formula  system  method  remark  segregation energy relative to a substitutional site in bulk Mo (negative = favorable segregation) [eV]
Mo (bcc) sigma-5 (310)[001] symmetric tilt boundary containing V  Mo substitutional site, 1.2 Å off the boundary plane, 1 solute/0.78 nm²  r2SCAN  this method missed its lab check  0.06